U₂OsC₂ in I4/mmm, ε_biax = +2.4% in the (001) plane / r2SCAN (remark: doubtful) / magnetization M: 0.40 Bohr magnetons per atom
Zr2TiCo3Cu6 in Fmmm, +0.8% biaxial strain in the (001) plane / r2SCAN / longest Ti bond length in the first coordination shell: 2.711 Å / strain component in the direction normal to (001): -0.867 %
In₄AlP₃Sb₂ in I4̄m2 / PBEsol (remark: without LO-TO splitting) / ω_max(Γ): 338 1/cm
GaBiSe₄ in Cmmm / PBEsol / density of states within about 0.2 eV of the Fermi energy: 0.817 states/eV per atom
scheelite-type lutetium vanadate in I4₁/a, ε_biax = -2.4% in the (110) plane / PBEsol (remark: doubtful) / hole effective mass (harmonic mean over directions): 1.765 m0
Y₂Nb₂SiO₉ in C2/m / r2SCAN / calculated Eg (direct): 0.502 eV
Ag₃SiTe₄ in I4̄2m / PBEsol / density of states within about 0.2 eV of the Fermi energy: 0.597 states/eV per atom
1T-HfS2 in P-3m1 / r²SCAN+D3(BJ) / mean atomic volume: 22.2 Å3/atom
La2CoAg in P21/m, -1.5% uniaxial strain along [010] / PET-OMat-S (machine-learned potential) (remark: doubtful: it relaxed to a cell whose proportions differ from the given one's by over 8%) / total energy per atom referenced to zero strain: 0.314 meV/atom / uniaxial tensile stress (negative in compression): -0.274 GPa
Ga₆P₄SbAs in C222 / HSE06 / formation energy from the elements: -0.43 eV atom⁻¹
TiZn₂Al₅ in C2/m / r2SCAN / cell parameter a: 16.93 Å / unit-cell parameter b: 3.866 Å / lattice parameter c: 3.895 Å / density ρ: 4.109 g/cm^3 / mean nearest-neighbour distance: 2.631 Å / conventional unit-cell parameter β: 96.32 deg
CaRuPb₂O₆ in R3, R3 configuration, 43% heteroatomic pairs / HISS / largest single-site spin moment (m_max): 1.831 Bohr magnetons
TiNi₂Ga in P4/mmm, ε_biax = -1.6% in the (001) plane / r2SCAN / density of states within about 0.2 eV of the Fermi energy: 0.732 states/eV per atom / average electron speed at the Fermi level: 3.316 10⁵ m/s / total energy per atom referenced to zero strain: 4.090 meV/atom / average of the two in-plane principal stresses (tension taken as positive): -3.033 GPa
ZnTi₄In₅ in P4/mmm / vdW-DF3-opt2 / formation energy from the elements: -0.08 eV atom⁻¹
Na2FeRuS6 in R-3 / TM / magnetization M: 0.25 Bohr magnetons per atom
Ag2CdZn3Ga2S8 in P1, at 8 GPa / HSE06 / longest Ag bond length in the first coordination shell: 2.484 Å / volumetric change: -9.016 %
KCdCO3H in P-6m2 / LDA / calculated Eg (direct): 1.253 eV
Al₅InP₂As₄ in P3m1, under uniaxial strain of +2% in the [11̄00] direction / evGW@r²SCAN / calculated Eg: 1.30 eV
ordered Ga₀.₆₂₅Al₀.₃₇₅As in R3m, R3m configuration, 38% heteroatomic pairs / HSE06 / formation energy from the elements: -0.53 eV atom⁻¹
V₂B in I4/mcm / PET-OMAD-S (machine-learned potential) / bulk modulus: 220 GPa
ZrCu₂Sn in P6₃/mmc / PET-OMat-S (machine-learned potential) / lowest ω_opt(Γ) (< 0 if imaginary): 89.19 1/cm
LaRhP in I4₁md / PBEsol+DMFT / maximum long-time d-shell magnetic moment in the paramagnetic phase: 0.064 Bohr magnetons / maximum short-time (τ = 0) d-shell moment: 1.177 Bohr magnetons / mass enhancement m*/m: 1.057
Hf₄InC₂Sb in P6̄m2 / r2SCAN / optical reflectivity at a wavelength of 589 nm: 50.55 % / n(589 nm): 2.552 / extinction coefficient k at 589 nm: 2.833 / n(193 nm): 1.814 / extinction coefficient k at 193 nm: 2.190
BeCaO₂ in I4̄2d / HSE06 / mean atomic volume: 10.2 Å3/atom